DFT results

## orthorhombic AsNO [I212121]
DFT-HSE06 results
calculated band gap E_g: 3.98 eV

## tetragonal V2MoAl [P42/mmc], under uniaxial strain of -1.5% in the [110] direction
MACE-MPA-0 (machine-learned potential) results
total energy per atom referenced to zero strain: 1.737 meV per atom
σ (uniaxial, tension positive): -2.552 GPa